Simulation summary

## Ta2N (tantalum heminitride) (P-3m1, No. 164), isolated 2.94 nm thick (0001) slab, slab of 18 atomic layers cleaved to leave Ta 1.26 Å above the underlying N plane on each face
PBEsol on rescaled r²SCAN geometries results
remark: not checked against measurements
excess energy over the bulk crystal (0 K): 0.181 eV/atom
excess energy per nominal surface area (0 K): 3.21 J/m²

## wurtzite AlN (P63mc), B on Al's site next to Mg on Al's site, charge 0, Cs symmetry, local vibrational mode: the 2nd highest of 3
HSE06 at r²SCAN's lattice results
remark: may lie within the host's longitudinal optical band
harmonic wavenumber: 959 cm-1

## *CHCCH → *CHCC + *H on the Al/Ru-terminated RuAl(110) facet
r²SCAN+rVV10//rev-vdW-DF2 results
remark: the same calculation in rev-vdW-DF2 missed its lab check; the slab's lower magnetic state isn't used
activation barrier from the adsorbed reactant: 0.56 eV

## an extra Ni atom in amorphous La2Si2O7, charge +3, mean over cells' lowest sites
r2SCAN results
remark: this method missed its lab check; a learned potential made the glass
distance from Ni to its nearest atom: 1.81 Å

## P diffusion along the coincidence interface of Ru(0001) with O-terminated α-quartz SiO2(0001), matched at 13:4 surface cells, rotated by 13.9°, SiO2 strained by -0.9% and -0.9%
r2SCAN results
remark: this method missed its lab check; an idealized interface
segregation energy from its most stable site in bulk Ru (negative if bound): -2.22 eV

## perovskite phase of BaTiO3, coherent epitaxial (001) film on LaNiO3 substrate, space group P4mm, axes apc ≤ bpc
LDA results
remark: not checked against measurements
lattice constant a: 3.759 Å
lattice constant b: 3.759 Å
lattice constant c: 4.332 Å
volume per formula unit: 61.21 Å³
mean bond angle at the anions that join octahedra: 168.3 degrees

## wurtzite CdSe (P63mc), Pd on Cd's site, in the growth that favours it most, with chemical potentials relative to the elements of -0.26 eV for Pd and -0.95 eV for Cd
r²SCAN+rVV10 with HSE06 band edges results
remark: not checked against measurements
formation energy with Fermi level at valence band top (charge +2): 1.59 eV
formation energy with Fermi level at valence band top (charge +1): 1.28 eV
formation energy with Fermi level at valence band top (charge 0): 1.74 eV
formation energy with Fermi level at valence band top (charge -1): 3.02 eV
formation energy with Fermi level at valence band top (charge -2): 5.26 eV
formation energy with Fermi level in mid gap: 1.74 eV

## bare RuO2(110), ordered monolayer of C6H6O (R-OH → RO* + H*, R = phenyl, H* on a surface anion), 3.4 molecules per nm², 2 per cell
rev-vdW-DF2 results
remark: this kind of calculation missed its lab check; r2SCAN+rVV10's magnetism here may be an artefact; such changes were mostly too negative; without spin, though the layer may be magnetic
change in work function on coating: -0.85 eV

## tetragonal rutile tin(IV) oxide, Co_Sn defect, spin magnetic moments of 3 and 4 μB in charge states 0 and -1, respectively, metastable in charge state 0
HSE06 results
remark: a lower electronic state was found
mass-weighted displacement ΔQ between the charge states (0/-1): 1.64 amu^½ Å
largest displacement of an atom between the charge states (0/-1): 0.13 Å

## diamond cubic elemental silicon (Fd-3m, No. 227), Pt_Si–Ge_Si center, total spin moment of 0 μB in the 0 charge state and 1 μB in the -1 charge state
r2SCAN results
remark: the spin is unsure; the pair isn't bound at some charges
mass-weighted displacement ΔQ between the charge states (0/-1): 2.97 amu^½ Å
largest displacement of an atom between the charge states (0/-1): 0.18 Å

## perovskite-type SrHfO3 co-doped on the Hf sublattice with 1 Mg and 1 W per 8 formula units, lowest-energy config. found, stress = 0, SG P-1, pseudocubic a ≤ b ≤ c
PBEsol results
remark: the same calculation in r2SCAN+rVV10 missed its lab check
soft-mode frequency along a: 75 cm-1
soft-mode frequency along b: 74 cm-1
soft-mode frequency along c: 129 cm-1
soft-mode share of the ionic permittivity along a: 0.17
soft-mode share of the ionic permittivity along b: 0.11
soft-mode share of the ionic permittivity along c: 0.18

## AuAl2 (Fm-3m), Ta migration by the vacancy mechanism, on Al's site, paired with a vacancy of Al
RPBE on r²SCAN geometries results
remark: not checked against measurements; activation energies built on it missed their lab check
migration barrier (in all three dimensions): 1.53 eV
top of the highest hop in which the guest moves (above the lowest guest-vacancy pair): 1.53 eV

## diamond-cubic germanium (Fd-3m, No. 227), N_Ge–Ga_Ge center, most stable configuration of each charge state
DD-r²SCAN results
relaxation volume (charge -2, Fermi level at the valence band top): -17.0 Å³
relaxation volume (charge -2, Fermi level at the conduction band bottom): -32.5 Å³
slope of the formation energy with tensile biaxial strain in the (001) plane (charge -2, Fermi level at the valence band top, minimum over orientations): 91 meV/%
slope of the formation energy with tensile biaxial strain in the (001) plane (charge -2, Fermi level at the valence band top, maximum over orientations): 124 meV/%
slope of the formation energy with tensile strain under uniaxial stress along [110] (charge -2, Fermi level at the valence band top, minimum over orientations): -24 meV/%
slope of the formation energy with tensile strain under uniaxial stress along [110] (charge -2, Fermi level at the valence band top, maximum over orientations): 121 meV/%

## In-Ga-Zn oxide (amorphous, 5:1:6 metal atomic ratio), Zn atom (bonded to 4 O; to 5 O without the defect; 2.79 Å from the defect) at an O vacancy (charge +2; the missing O was bonded to 1 In and 2 Zn; nearest metals In at 2.2 Å, Zn at 2.7 Å, Zn at 2.8 Å, Zn at 2.8 Å and Zn at 3.0 Å)
LAK on r²SCAN geometries results
remark: such values missed their lab check; a learned potential made the glass; includes a lasting rearrangement of the glass; the sign means little, as η is near 1
quadrupole coupling C_Q of ⁶⁷Zn: -27.2 MHz

## GaN(0001) with 75 % Cl coverage relative to top-layer Ga, etch step *GaCl2 + HCl(g) → *GaCl2-Cl + H (on 1 N), where Cl is shared with Ga and Ga (HCl splitting its H-Cl bond), A = 1.05 nm² per surface cell
r²SCAN+rVV10 results
remark: the polar slab has an unscreened field
length of the new Ga-Cl bond in the product: 2.34 Å

## SiI2N(CH3)2* → N(CH3)2* + SiI2* on Si/Ti-terminated Ti5Si3(0001)
RPBE//rev-vdW-DF2 results
remark: not checked against measurements; the program warned about an electronic state
reaction energy (each species adsorbed separately): -0.06 eV

## fluorinated monoclinic HfO2(-111), with 18.3 F per nm², reaction Hf* + 4 F* + SiH4(g) → Hf vacancy + HfHF3(g) + SiH3F(g) at a top Hf atom (originally bonded to 6 F; already out on the surface, 6.3 Å from its lattice site), in a rebuilt form of the surface, 1.31 nm² cell
HSE06-D3(BJ)//r²SCAN+rVV10 results
remark: r2SCAN+rVV10 missed its lab check on which materials etch; the surface has many rebuilt forms, and lower ones may exist; the surface is metastable, as it has a lower form
overall reaction energy per atom removed: 3.42 eV

## low-cristobalite SiO2(101) (single-silanol coverage: 4.9 nm⁻²), band of the bend of OH bonded to Al (mixed with the motion of the slab's own bonds; the lower in wavenumber of 2 such; one mode per cell) at the reacting site before the step Al-O-H* + HfCl4 → Al-O-HfCl3* + HCl (earlier: AlMe3 monomer binds at O-H and loses Me as CH4, then H2O replaces the grafted group's Me with OH, releasing CH4 (twice)), A_cell = 1.6 nm²
rev-vdW-DF2 results
remark: such values missed their lab check in r2SCAN+rVV10; less sure, as it couples to atoms that were held
harmonic wavenumber: 686 cm-1

## monolayer ZrSe2 on a polar monolayer of α-In2Se3-type In2S3, 1×1 on 1×1 cells, the polar layer strained to fit, the polar layer's dipole away from ZrSe2, which lies on its sixfold side
r²SCAN+rVV10 results
remark: not checked against measurements
electrostatic potential step (vacuum above minus below): -1.611 V

## amorphous LaAlO3, reaction La-O + CH3OH → La-OCH3 + H-O of one molecule with one La-O bond, at one 2.68 Å bond picked as typical, with the attacked La bonded to 6 O, and the leaving O to 1 Al and 3 La at angles of 92°, 100° and 141° to the bond
PBE0-D3(BJ) on r²SCAN+rVV10 geometries results
remark: the same calculation in r2SCAN+rVV10 missed its lab check on reaction energies; a learned potential made the glass; other bonds change too; the search is unsure in glasses with a metal; the attacked bond doesn't fully break
reaction energy (from the free gas and the empty glass, negative if favourable): 1.46 eV

## pristine tungsten (110) substrate, C atom (bonded to H, 2 C and Co; one of 5 alike) of intact adsorbed CoCp(CO)2, adsorption density 0.88 nm⁻²
RPBE ΔSCF on r²SCAN+rVV10 geometries results
remark: its lab check passed, but had no case like this; at best metastable, as a reacted form is lower
core-level C 1s binding energy (from the Fermi level, calibrated to one measured line): 284.53 eV

## a shorted capacitor of wurtzite Al0.67Sc0.33N (0001) between Pt(111) electrodes, 8 cation planes thick, ordered alloy with zigzag chains of the rarer cation, fcc Pt strained to fit the film, abrupt single-domain model, polarized from bottom to top, with one added H atom in the layer of cation plane 2 from the bottom, one per 55 Å², neutral cell, planes counted from the interface that the polarization points away from
r²SCAN+rVV10 results
remark: not checked against measurements
density of states at the Fermi level in cation plane 7: 0.0088 per eV per cation
density of states at the Fermi level in cation plane 8: 0.017 per eV per cation

## AlAs (aluminium arsenide) (F-43m, No. 216), Cu_Al at the As core of the 90° Shockley partial dislocation, Burgers vector 1/6⟨112⟩, line along ⟨110⟩, glide plane (111), core structure: glide set, with the double-period reconstruction, one defect per 16.1 Å of line
r2SCAN results
remark: this method missed its lab check in Si; includes the potential of a charged line, which depends on the cell
binding energy to the dislocation (positive if they attract, Fermi level at mid-gap, charge -2 at the core and -1 in the bulk): 1.36 eV
binding energy to the dislocation (positive if they attract, charge -2): 1.40 eV

## diamond (Fd-3m) with Bi on 0.781% of the C sites (1.4×10²¹ cm⁻³), periodic array of neutral dopants, at the undoped r2SCAN lattice, no spin-orbit coupling
HSE06 on r²SCAN geometries results
remark: not checked against measurements; its carriers are neither clearly free nor bound
shift on doping of the lowest level into which the valence band edge splits: -0.790 eV
spectral weight of the lowest level into which the valence band edge splits: 18 %
shift on doping of the second-lowest level into which the valence band edge splits: 0.190 eV
spectral weight of the second-lowest level into which the valence band edge splits: 78 %